DFT results

gallium(III) nitride, chromium incorporated on the gallium sublattice (Cr_{Ga}), charge +1, spin 1, about C3v symmetry, nucleus: N with 1 Cr at 1.88 Å and 3 Ga at 1.99 Å, 1.88 Å from the atom with the most spin, mean of 4 alike / HSE06 / ¹⁴N isotropic hyperfine coupling constant -4.68 MHz / ¹⁴N anisotropic hyperfine constant b (A∥ = a + 2b) -1.07 MHz / ¹⁴N nuclear quadrupole coupling constant 0.07 MHz / net unpaired spin inside the atomic Voronoi polyhedron -0.026 electrons / l = 0 projected spin population in the atom's PAW sphere -0.004 electrons / p-orbital spin population in the atom's PAW sphere -0.033 electrons
H-covered Si(001)-2×1, reaction SiHSiH3(g) + H* → SiH2(SiH3)* (insertion in a surface bond) at a surface Ge atom next to Si, 2.36 nm² cell / r2SCAN+rVV10 (remark: not checked against measurements; a structure isn't fully relaxed) / energy of reaction, from isolated reactants to product -3.15 eV
bare Rh(111) surface, N atom (bonded to H and 2 C, and to Rh of the surface) of intact adsorbed HNMe2, surface concentration Γ = 1.01 nm⁻² / RPBE ΔSCF on r2SCAN+rVV10 geometries (remark: not checked against measurements) / core-level N 1s binding-energy shift (relative to N bonded to H and 2 C in gaseous HNMe2, after adding the adsorbate-free surface's work function) 0.06 eV
neutral Li atom interacting with a neutral W atom in vacuum, lowest electronic state found, relative to the separated-atom limit / scalar-relativistic CCSD(T) (remark: not checked against measurements; lacks spin-orbit coupling, which matters here; less sure, as one determinant describes the pair poorly) / pair interaction energy at an interatomic distance of 1.6 Å 2.735 eV / pair interaction energy at an interatomic distance of 2.2 Å -1.205 eV
Os₂Al₃-type Ru₂Al₃(110) with one O adatom per surface cell, surface cell area 155 Å² / r2SCAN (remark: not checked against measurements) / fraction of reflected electrons with conserved in-plane wavevector 0.72 / fraction of electron reflection that is interband 0.44
hydroxylated α-Al₂O₃(0001) surface with 15.3 bridging OH groups per nm², surface O atom (bonded to H and 2 Al, and to Si of the adsorbate; donating 2 H bonds to O; 0.1 Å above the adsorbate-free surface's top heavy atom; one of 2 alike) beside the adsorbed product of the step O-H* + Si2Cl6 → O-Si(SiCl3)Cl2* + HCl (SiCl3 = trichlorosilyl), surface concentration Γ = 0.73 nm⁻² / r2SCAN ΔSCF on r2SCAN+rVV10 geometries (remark: its lab check passed, but had no case like this; the product may have lower forms) / O 1s binding energy (referenced to the vacuum level of the adsorbate-free surface, calibrated to one measured line) 536.38 eV / O 1s CLS relative to the substrate component 2.14 eV / initial-state contribution to the substrate-referenced oxygen 1s binding-energy shift 1.80 eV / final-state (screening) contribution to the O 1s binding energy shift from the substrate line 0.34 eV
hydroxylated bixbyite In₂O₃(111) (3.4 bridging OH nm⁻²) after exchange of 3.4 OH nm⁻² for Cl, reaction OH(surface) + 1/2 Cl2(g) → Cl(surface) + 1/2 O2(g) + 1/2 H2(g), simulation cell with a 1.78 nm² cross-section parallel to the surface / r2SCAN+rVV10 (remark: not checked against measurements) / average reaction energy from zero to this coverage 0.81 eV
pristine Cu(111), tetrakis(dimethylamido)hafnium adsorbed on a full inhibitor layer of acetylacetone (enol) (bound by Hacac → C5H7O2* + ½ H2; 2.7 per nm²), less one molecule per cell,, cell footprint 1.48 nm² / rev-vdW-DF2//r2SCAN+rVV10 (remark: not checked against measurements; the inhibitors move aside, over an unknown barrier) / ΔE_ads for the molecularly adsorbed state (negative = stable) -0.79 eV
one Cu atom on free-standing graphene with a Stone-Wales defect / rev-vdW-DF2 on r2SCAN+rVV10 geometries (remark: the same calculation in r2SCAN+rVV10 missed its lab check) / E_ads at the most favorable site, referenced to the isolated atom, positive for binding 0.78 eV / E_TS − E_free atom for penetration through the sheet 3.74 eV / ΔE_min (ref. adatom on pristine sheet) -0.40 eV / energy at the top of the pass-through path measured from the adatom state on the pristine monolayer 4.12 eV
Cl on O's site in amorphous In-Ga-Zn oxide (In:Ga:Zn = 1:1:4), mean over sites / r2SCAN (remark: a learned potential made the glass; not checked against measurements; some of its traps are shallow in r2SCAN, and may ionise in a larger cell) / charge-state transition level (+/-) under the CBM -0.88 eV
polar Pca2_1 HfO₂(001) slab between the (0001) faces of two hafnium electrodes shorted together, single-domain film of 8 cation planes, atomically sharp contacts to hcp hafnium strained to match it, polarization with respect to the cubic fluorite phase / RPBE on r2SCAN+rVV10 geometries (remark: not checked against measurements; the electrode is strained by up to 5.6%) / electric field across the film thickness (negative when opposing the polarisation) 2.4 MV/cm
ferroelectric LiTaO3 (space group R3c), interstitial As / HSE06 (remark: a lower state may be missing; an unsure finite-size correction; the host's gap is unsure; the guest may have taken a host atom's site; this method missed its lab check) / charge-state transition level (5+/3+) referenced to the VBM 2.75 eV / charge-state transition level (5+/3+) under the CBM 2.74 eV